DFT results

1. TlSn2Se2Cl [Pmn2_1]: optB86b-vdW enthalpy of formation -0.67 eV atom⁻¹
2. dipotassium hexafluorostannate [P-3m1]: a symmetry test for piezoelectricity (e31,f²/ε)_max 0.0 GPa, hydrostatic charge constant (dh) 0.0 pC/N, max. piezoelectric shear coefficient d_shear 0.0 pC/N, k²_max (thickness-shear mode) 0.0 %
3. Sr2TiO3(TeO3) [R3]: an independent-particle absorption spectrum (r²SCAN, shifted to HSE06's gap) Δn at 589 nm 0.170, refractive index n (λ = 589 nm) 2.18, calculated blueshift of the optical absorption onset from the electronic band gap 0.45 eV
4. cubic CsHgCl3 [Pm-3m]: HSE06 calculated energy gap 0.50 eV
5. K2NaAlAs2 [Ibam]: DD-RSH-CAM with spin-orbit coupling calculated energy gap 2.38 eV
6. Tl2TeSe2 [Imm2]: r²SCAN+rVV10 net magnetic moment μ 0.00 μB/atom
7. LaNi2 [I41/amd]: r2SCAN enthalpy of formation -0.25 eV atom⁻¹; vs experiment: LaNi2 (phase not stated): formation enthalpy -59.9 kJ/mol
8. RbMgHF2 [P4/mmm]: r2SCAN electronic dielectric constant 2.44
9. lanthanum orthoniobate [P2_1/c]: r2SCAN enthalpy of formation -3.40 eV atom⁻¹
10. aminoacetic acid [P3_2]: r²SCAN+D4 electric field gradient Vzz at the N site 2.65 10²¹ V/m², EFG asymmetry parameter η at N 0.35, ¹⁴N NQR frequency ν_+ 1.099 MHz
11. ThPt [Cmcm]: r²SCAN+rVV10 crystal density 14.56 g/cm^3, E_compound − E_competing phases -128 meV atom⁻¹, cohesive energy Ec 7.51 eV atom⁻¹, electronic DOS g(EF) 0.60 per eV per atom
12. rock-salt barium monoselenide [Fm-3m]: r²SCAN+rVV10 calculated energy gap 2.31 eV; vs experiment: band gap 3.7 eV
13. SrCaCu2O4 [I4/mmm]: r²SCAN, from the optical spectrum free-carrier plasma energy 4.23 eV
14. willemite-II Si3N4 [I-43d]: r2SCAN TD-DFT optical penetration depth δp at λ = 30.4 nm 28.7 nm, TD-DFT optical penetration depth δp at λ = 58.4 nm 5.9 nm, R(30.4 nm) from TDDFT 1.06 %, R(58.4 nm) from TDDFT 38.5 %
15. K2Nb2WO9 [P3m1]: r²SCAN, static, by perturbation theory powder-averaged static SHG coefficient 20.00 pm/V, largest static nonlinear optical coefficient d for parallel polarisations 26.03 pm/V
16. vanadium antimonate [I4_1/a]: HSE06 calculated energy gap 2.12 eV